vdW-DF-cx predicts that a 2D sheet of InBi2Te4 (R-3m, no. 166) (1-layer) has a work function φ of 4.8 eV. rVV10 predicts that I on the S site (site 2 of 6) in NbW3S6Te2 (P3m1, no. 156) (1 of 18 replaced) has an energy of substitution of 1.1 eV. HSE12 gives a neutral He interstitial in Pt3Pd13 (Amm2) (32-atom cell) a D(E) averaged from about 0.4 eV below to about 0.4 eV above EF of 1.000 states/eV per atom. HSE predicts that UPtGe (Imm2, no. 44) (remark: doubtful: it includes the strain energy of another functional's geometry) has a formation energy from the elements of -1.1 eV atom⁻¹. r²SCAN gives Fe2Co3Ge (P-3m1, no. 164) a formation energy from the elements of -0.2 eV atom⁻¹. PET-OMAD-S (machine-learned potential) predicts that Ru4Sb3AsS4 (P1, no. 1) has a formation energy from the elements of -0.5 eV atom⁻¹. GGA-PBEsol predicts that Sn5GeSi6N16 (P1, no. 1) has a modulus of rigidity (Hill average) of 73.70 GPa, a VRH Young's modulus of 189.7 GPa, a highest Γ-point phonon frequency of the simulation cell of 979.3 cm⁻¹, a mixing energy relative to Ge3Si3N8 and Sn3Si3N8 in the Cc structure of -9.781 meV/atom, a Poisson's ratio from the Hill-averaged bulk and shear moduli of 0.287 and a longitudinal acoustic velocity (polycrystalline average) of 7.150 km/s. mBEEF predicts that Ti10CuSb5 (C2) has a D(E) averaged from about 0.4 eV below to about 0.4 eV above EF of 0.859 states/eV per atom. DFT-LDA predicts that Ga substituting for Sc in rock-salt ScS (Fm-3m) (1 in 16) (remark: doubtful: it includes the strain energy of another functional's geometry) has an energy of substitution of 3.3 eV. r²SCAN predicts that Ru8Ge (C2/m) has a D(E) averaged from about 0.4 eV below to about 0.4 eV above EF of 0.878 states/eV per atom. optPBE-vdW predicts that Pt on the Pd site (12-fold site) in Pd7SnP2 (Fmmm, no. 69) (1 of 21 replaced) has an energy of substitution of 0.2 eV. r²SCAN gives Ca2Pd2Au3 (C2/m, no. 12) an average volume per atom of 20 Å3/atom. HSE predicts that Lu on the La site in LaCuCoP2 (I-4m2, no. 119) (1 of 5 replaced) has a D(E) averaged from about 0.4 eV below to about 0.4 eV above EF of 0.274 states/eV per atom. TM gives the (100) surface of HgZnS2 (Pna21) (10.2 Å film) a computed min. direct gap of 1.315 eV. HSE predicts that Fe6B2Si (Immm) has a D(E) averaged from about 0.4 eV below to about 0.4 eV above EF of 0.349 states/eV per atom, a degree of spin polarisation around EF of -33.51 % and a maximum spin magnetic moment on a single atom of 2.776 μB. DFT-LDA predicts that the (110) surface of Cu3GeO4 (Pmn2_1, no. 31) (t_film = 8.3 Å) has a D(E) averaged from about 0.2 eV below to about 0.2 eV above EF of 0.548 states/eV per atom and a maximum spin magnetic moment on a single atom of 0.000 μB. optB86b-vdW predicts that As on the N site in Zn4P6N12Se (I-43m, no. 217) (1 of 24 replaced) has a computed maximum gap around the Fermi energy of 3.046 eV and a computed HOMO-LUMO gap of 3.046 eV. PBEsol+SOC gives a 2D sheet of VPtSe4 (remark: doubtful) an ionization potential (IP) of 4.8 eV. DFT-LDA predicts that Sr on the Ba site in Ba4Sb3 (I-43d, no. 220) (1 of 16 replaced) has a D(E) averaged from about 0.4 eV below to about 0.4 eV above EF of 0.960 states/eV per atom. PBEsol+D3(BJ) gives a neutral In vacancy (site 2 of 4) in In4Al3P6As (R3m) (42-atom cell) (remark: doubtful) a net magnetic moment of the simulation cell (spin only) of 0.001 μB and a maximum spin magnetic moment on a single atom of 0.000 μB. DFT-LDA gives In on the Ga site in Ti3MoGa2 (P4/mmm, no. 123) (1 of 8 replaced) (remark: doubtful: it includes the strain energy of another functional's geometry) an energy of substitution of 0.7 eV. vdW-DF-C09 gives the (010) surface of MgY3Pd2CuAl2 (Amm2, no. 38) (t_film = 6.2 Å) (remark: doubtful: it includes the strain energy of another functional's geometry) an E_surf of 1.8 J/m^2. GGA-PBEsol gives a neutral vacancy on the Ti sublattice in Ti2CrMoC4 (P-1, no. 2) (supercell size: 32 atoms) (remark: doubtful: the cells may be in different spin or electronic states, so their differences needn't come from the stated change) a D(E) averaged from about 0.4 eV below to about 0.4 eV above EF of 0.428 states/eV per atom. HSE gives the (111) surface of Tl2PtCl6 (Fm-3m, no. 225) (t_film = 5.6 Å) an electron affinity (EA) of 4.4 eV. r²SCAN gives Zr6AuSn (Pm-3, no. 200) a D(E) averaged from about 0.4 eV below to about 0.4 eV above EF of 0.798 states/eV per atom. r2SCAN+SOC gives the (100) surface of Ag2ZnIn (I4/mmm, no. 139) (t_film = 8.3 Å) a work function φ of 4.3 eV. GGA-PBEsol predicts that a 2D sheet of Bi2Sb2S3Se3 (Pmc2_1, no. 26) (2 ML) has a computed bandgap of 0.9 eV. SevenNet-0 (machine-learned potential) gives the neutral C interstitial in BaAu3Si (I4mm, no. 107) (25-site supercell, all Δμ = 0 relative to the elemental phases) a defect formation energy of 3.9 eV. r²SCAN predicts that the (100) surface of ThPd2Ge2 (I4/mmm, no. 139) (t_film = 4.3 Å) has an E_surf of 1.4 J/m^2. DFT-LDA predicts that the (110) surface of half-Heusler TiRhSb (t_film = 8.6 Å) has an ionization potential (IP) of 4.5 eV. HSE gives a neutral vacancy on the Nb sublattice in NbNi2 (I4/mmm, no. 139) (27-atom simulation cell, Ni-rich chemical potentials) (remark: doubtful: it includes the strain energy of another functional's geometry) a defect formation energy of 3.6 eV. r²SCAN predicts that Al on the Si site in Ag2SiSeTe2 (Cm, no. 8) (1 of 6 replaced) has a computed maximum gap around the Fermi energy of 0.666 eV and a computed HOMO-LUMO gap of 0.000 eV.